{"compound": "In3GaP4", "space_group": "I-42m", "method": "r²SCAN", "magnetic moment [μB per atom]": 0.00}
{"compound": "rhombohedral perovskite CsGeI3", "method": "r²SCAN", "magnetic moment [μB per atom]": 0.00}
{"compound": "cubic CsGeCl3", "method": "r²SCAN", "magnetic moment [μB per atom]": 0.00}
{"compound": "cubic perovskite SrNbO3", "method": "r²SCAN", "magnetic moment [μB per atom]": 0.00}
{"compound": "POCl2F", "space_group": "P2_1/c, no. 14", "method": "r²SCAN+rVV10", "magnetic moment [μB per atom]": 0.00}
{"compound": "ordered Mg0.75Zn0.25O", "space_group": "I4/mmm, no. 139", "method": "r²SCAN", "magnetic moment [μB per atom]": 0.00}